Computed values

We ran CCSD(T)//ωB97X-D3(BJ) on the gas-phase electron-impact dissociative ionization e + ZrF(OH)2 → ZrF(OH)⁺ + OH + 2e (remark: not checked against measurements) and found that its thermochemical threshold energy at 0 K is 12.49 eV.

When dissociative electron capture by gaseous Hf(O)H2 to give Hf(O)H⁻ and atomic hydrogen is calculated with r2SCAN-D4//ωB97X-D3(BJ) (remark: not checked against measurements), the thermochemical threshold energy at 0 K is 1.68 eV.

We ran HSE06 on r2SCAN geometries on an In atom (bonded to 5 O; 3.34 Å from the defect) at interstitial H (charge -1; as H on metal; nearest metals In at 1.9 Å, In at 1.9 Å, Ga at 2.5 Å, Ga at 2.6 Å and In at 3.2 Å) in amorphous In-Ga oxide (In:Ga = 2:1) (remark: such values missed their lab check, which had only other elements; a learned potential made the glass; usually not the lowest form at this charge; includes a lasting rearrangement of the glass) and found that its quadrupole coupling C_Q of ¹¹⁵In is 134 MHz.

We ran r2SCAN+rVV10 on r2SCAN geometries on an extra Ni atom in amorphous CaMgSi2O6 (charge +2, Fermi level at mid-gap, mean over cells' lowest sites) (remark: not checked against measurements; a learned potential made the glass) and found that its solution energy (against bulk Ni) is 1.39 eV and its solution energy (against a free Ni atom) is -3.46 eV.

When TiN(111), with a full layer of O in the places of the next N, after adsorbing 3.2 F per nm² (0.93 nm² cell) is calculated with r2SCAN+rVV10 (remark: a rebuilt layer, which a real surface needn't reach), the mean Bader charge before the modification (lifted surface Ti bonded to 1 F of the added atoms) is 2.09 e, the mean Bader charge after the modification (lifted surface Ti bonded to 1 F of the added atoms) is 2.31 e, the mean length of the intact back bonds to O before the modification (lifted surface Ti bonded to 1 F of the added atoms) is 1.957 Å and the mean length of the intact back bonds to O after the modification (lifted surface Ti bonded to 1 F of the added atoms) is 1.835 Å.

We ran PBE0-D4//rev-vdW-DF2 on gaseous Cr2F4O4 in the saturated vapor over solid CrO2F2 (layered structure, space group P21/c, 4 formula units per primitive cell) (remark: the same calculation in rev-vdW-DF2 missed its lab check on differences between like compounds; melting and decomposition are ignored; the volume may be wrong, to judge by measurements; the crystal's bond lengths may be wrong, to judge by measurements) and found that its mole fraction (at the temperature where the vapor pressure is 1 Torr) is 5.6e-28.

When CHNH2 on (010)-oriented ScSi with a mixed Sc/Si terminating layer (crystal axes chosen so that c < a < b) is calculated with rev-vdW-DF2, the net Bader charge on the adsorbate is -0.93 e, the work function change on adsorption (one adsorbate per 1.16 nm²) is -0.16 eV and the highest harmonic wavenumber of the adsorbate is 3414 cm-1.

We ran r2SCAN+rVV10 on wurtzite GaN co-doped with Mg (16.7% of cation sites) and Ti (16.7% of cation sites) (stress-free, one quasi-random Ga32Mg8Ti8N48 cell) and found that its density is 5.153 g/cm³, its effective polar phonon frequency (perpendicular to c) is 544 cm-1 and its effective polar phonon frequency (along c) is 502 cm-1.

We ran RPBE//rev-vdW-DF2 on acac ligand detachment from Rh(acac)3* to give Rh(acac)2* + acac* on Rh(111) with H preadsorbed at 5.1 × 10¹⁴ atoms/cm² (1.57 nm² cell, acac: acetylacetonate) (remark: DFT didn't follow the whole path; the reactant is unbound in this method, so this means little) and found that its activation barrier from the adsorbed reactant is 0.96 eV.

When an O atom (bonded to 2 In and 1 Ga at 1.83 to 2.13 Å) in reduced-density amorphous InGaZnO4 (ρ = 4.75 g cm⁻³) (defect-free, quenched sample 8) is calculated with HSE06 on r2SCAN geometries (remark: such values missed their lab check; a learned potential made the glass), the quadrupole coupling C_Q of ¹⁷O is 4.59 MHz.

When oxygen-deficient tetragonal ZrO2 (P42/nmc), 1.56% of O sites vacant with no charge compensation (clamped to the polar phase's (001) plane at -2% biaxial strain, in its own lowest orientation, Zr32O63 cell) is calculated with r2SCAN+rVV10, the mean Born effective charge of Zr is 5.43 e and the mean Born effective charge of O is -2.76 e.

When a C atom (bonded to 3 H and C; 2.4 Å above the adsorbate-free surface's top heavy atom) of intact adsorbed Si(OEt)4 on Ru(0001)-(2×2) with 0.25 ML of O in hcp sites (coverage 0.99 per nm²) is calculated with r2SCAN ΔSCF on r2SCAN+rVV10 geometries (remark: its lab check passed, but had no case like this; the hole is probably overscreened in this small cell), the core-level C 1s binding energy (from the Fermi level, calibrated to one measured line) is 284.85 eV.

We ran DFT (LDA) on a parallel bilayer of HfSe2 on GaSe in AbbA CaB stacking (sites lettered from the bottom, anions in capitals, strained to a common lattice) (remark: not checked against measurements) and found that its valence band maximum relative to the vacuum above is -5.612 eV and its conduction band minimum relative to the vacuum above is -5.280 eV.

We ran DFT (PBEsol) on cation-codoped polar orthorhombic Hf0.5Zr0.5O2 containing La (12.5% of cation sites) and W (6.25% of cation sites) (stress-free, one quasi-random Hf13Zr13La4W2O64 cell, single domain, axis 1 the long one and 3 along the polarization as counted from fluorite) (remark: not checked against measurements) and found that its elastic constant C11 is 272 GPa, its elastic constant C22 is 325 GPa, its elastic constant C33 is 328 GPa, its elastic constant C23 is 127 GPa, its elastic constant C13 is 95 GPa and its elastic constant C12 is 117 GPa.

When the second transition state in the aqueous cleavage of the Si-O bond of Si(OH)2-O in the ring Si(OH)2O(Si(OH)2O) (a cluster model of strained SiO2) by HF with H3O⁺ (3 further explicit waters, etchant at 1 mol/L, its parts already together, associative path; at this point: Si-O breaks and 3 H transfers) is calculated with ωB97M-V/SMD//B3LYP-D4 (remark: a structure keeps a stray imaginary mode), the Si-O Wiberg bond order (bond to the leaving group) is 0.33, the intrinsic atomic orbital charge on the central Si is 1.96 e and the intrinsic atomic orbital charge on the leaving O is -0.94 e.

We ran DFT (r2SCAN) on wurtzite ZnO with Ca on 8.33% of the cation sites ((0001) film at +2% biaxial strain, one quasi-random Zn44Ca4O48 cell) (remark: not checked against measurements) and found that its electromechanical coupling kt² is 18.1 %.